Computed values

Gd₂TiO₅ (gadolinium titanium oxide) (Pnma, #62) was studied in r2SCAN+U, where its calculated least direct gap equals 4.07 eV and its calculated band gap with spin-orbit coupling equals 3.92 eV.
Within r2SCAN, interstitial H in ScAg4 (I4/m) is found to have a change of the cell's net moment with one H atom added of 0.00 μB.
The (010) surface of Mg₃ZnTe₄ (magnesium zinc telluride) (Pmn2₁, #31) was studied in r2SCAN, where its surface energy equals 0.30 J/m2.
Zr₅Sn₃O (zirconium tin oxide) (P6₃/mcm, #193) was studied in r2SCAN, where its shear modulus equals 67 GPa and its Young's modulus equals 172 GPa.
Within r2SCAN+rVV10, Zr₃InN (zirconium indium nitride) (Cmcm, #63) is found to have a volume of 18.4 Å³/atom.
the Zr-Ni-Al compound Zr₂NiAl₃ (R3̄m, #166) was studied in r2SCAN+rVV10, where its energy of formation equals -0.63 eV/atom.
Lu2Co2O7 (Fd-3m) was studied in r2SCAN, where its net moment equals 0.00 μB/atom.
NaSrP (P-62m) was studied in derived from HSE06, and from the study of doping limits (r2SCAN, against HSE06's band edges), where its span between the two doping limits equals 2.28 eV.